Compound & Symmetry & Case & Theory & Remark & Result \\
\hline
Lu2S2Te & P-3m1 & on the lattice of La2S2Te & r2SCAN & - & nearest-neighbor distance averaged over all atoms 2.904 angstrom; average Lu-site bond length (4 nearest neighbors) 2.794 angstrom \\
NiAl5 & C2/m & - & HSE06 & - & calculated band gap E$_g$ 0.0 eV \\
Rb$_4$HCl$_3$ & Cmmm, orthorhombic & - & LDA & without LO-TO splitting & maximum zone-center phonon frequency (no LO-TO splitting) 499 cm⁻¹ \\
K$_2$GaAlO$_4$ & P2/m, monoclinic & - & HISS+SOC & - & lowest optical-branch frequency at the BZ center (negative for an imaginary mode) 133.9 cm⁻¹ \\